{"formula": "cubic zirconium mononitride", "sg": "Fm-3m, cubic", "case": "Cu replacing N", "xc": "optB86b-vdW on r2SCAN geometries", "remark": "not checked against measurements", "E_sol(Cu) vs. bulk Cu and N2 [eV]": 5.80}
{"formula": "hexagonal zirconium diboride", "sg": "P6/mmm, hexagonal", "case": "migration of the Zr vacancy, self-diffusion", "xc": "optB86b-vdW on r2SCAN geometries", "remark": "not checked against measurements; activation energies built on it missed their lab check", "activation energy for migration within the (001) plane [eV]": 6.06, "upper limit on the migration energy for diffusion in all three dimensions [eV]": 8.27}
{"formula": "a Si dangling bond (backed by two Si and one O) with added H near the interface of HfO2/SiO2 on Si(001) (model 2)", "case": "0.6 Å into the Si from interface 1, the upper (001) face of Si against SiO2", "xc": "HISS", "remark": "one site in one model; a lower structure may be missing; the same calculation in HSE06 missed its lab check", "binding energy of H relative to a free H atom (positive if bound), charge state 0 before and after binding [eV]": 3.71, "hydrogen binding energy referenced to the free atom for a Fermi level at the silicon valence band edge (positive when bound) [eV]": 3.35, "binding energy Eb with respect to a free H atom (EF at Si mid-gap, Eb > 0 if bound) [eV]": 3.71, "Eb vs. free H atom (EF = EC of Si, positive if bound) [eV]": 3.71}
{"formula": "interstitial H in amorphous Ga-Zn oxide (Ga:Zn = 1:5)", "case": "mean over sites", "xc": "r2SCAN", "remark": "a learned potential made the glass; not checked against measurements; the RPA puts such levels lower in energy; some of its traps are shallow in r2SCAN, and may ionise in a larger cell", "(+1/-1) charge transition level below the CBM [eV]": -0.67, "depth of the ε(+1/-1) transition level below the CBM, after any downhill hop at each charge [eV]": -0.67}
{"formula": "gas-phase electron-impact dissociative ionization In(OAc) + e⁻ → OAc⁺ (rearranged) + In + 2e⁻", "xc": "CCSD(T)//ωB97X-D3(BJ)", "remark": "not checked against measurements", "thermochemical onset at 0 K [eV]": 12.09}
{"formula": "single gas-phase pair of neutral Mo and Pd atoms", "case": "lowest electronic state found, relative to the separate atoms", "xc": "scalar-relativistic Hartree-Fock", "remark": "not checked against measurements", "interatomic potential at 0.3 Å [eV]": 11341.0, "interatomic potential at 0.35 Å [eV]": 7800.1, "interatomic potential at 0.4 Å [eV]": 5401.4, "interatomic potential at 0.45 Å [eV]": 3817.8, "interatomic potential at 0.5 Å [eV]": 2790.5, "interatomic potential at 0.6 Å [eV]": 1595.8}
{"formula": "an isolated pair of neutral Mg and Ru atoms", "case": "lowest electronic state found, head-on collision, by centre-of-mass energy", "xc": "scalar-relativistic CCSD(T)", "remark": "not checked against measurements; less sure, as one determinant describes the pair poorly", "r_min at 1 eV [Å]": 1.926, "r_min at 1000 eV [Å]": 0.504}
{"formula": "interstitial H in non-crystalline Ga2O3", "case": "mean over sites, Fermi level at the conduction band minimum, against ½H2", "xc": "r2SCAN", "remark": "a learned potential made the glass; not checked against measurements", "formation energy at charge +1 [eV]": -0.04, "formation energy at charge -1 [eV]": 0.51, "formation energy of the defect with charge -1 (non-hydride configurations excluded at charge -1) [eV]": 0.74}
{"formula": "H-covered Ge(111)", "case": "reaction AsH3(g) + H* → AsH2* + H2(g) (exchange with a surface group; the two bonds swap partners) at a surface Ge atom, 1.25 nm² cell", "xc": "r2SCAN+rVV10", "zero-point energy correction to the activation energy from the adsorbed state [eV]": -0.06, "difference in zero-point energy between the transition state and the separated reactants [eV]": -0.03, "change in zero-point energy on adsorption, before reaction [eV]": 0.03, "zero-point vibrational energy (ZPVE) correction to the reaction energy between separated reactants and separated products [eV]": -0.09}
{"formula": "surface dissociation step AlBrCl2* + * → AlCl2* + Br* on Al/Sc-terminated Al3Sc(111)", "xc": "RPBE//rev-vdW-DF2", "reaction barrier measured from the adsorbed reactant [eV]": 0.12, "transition-state energy relative to the gas-phase reactant [eV]": -0.91}
{"formula": "hexagonal ruthenium metal", "sg": "P63/mmc, hexagonal", "case": "adsorbed atomic C on the (0001) surface, unreconstructed, with the B step (close-packed, with a triangular microfacet), on the vicinal (01-19) surface with terraces 10.5 Å wide on average, between A and B steps in turn, one C per 8.1 Å of step, with C in the terrace's middle, in an hcp hollow, bonded to 3 Ru of the terrace", "xc": "PBEsol", "height relative to the unrelaxed terrace [Å]": 0.99, "nearest C–Ru separation [Å]": 1.92}
{"formula": "cubic cobalt disilicide", "sg": "Fm-3m, cubic", "case": "W replacing Si", "xc": "r2SCAN", "remark": "not checked against measurements", "formation energy relative to the most stable W site in the extreme Co-rich limit, where a native defect has zero formation energy [eV]": 0.00, "formation energy relative to the most stable W site in the extreme Si-rich limit, where a native defect has zero formation energy [eV]": 0.32, "E_f − E_f,min for W sites at mid-range chemical potentials [eV]": 0.09}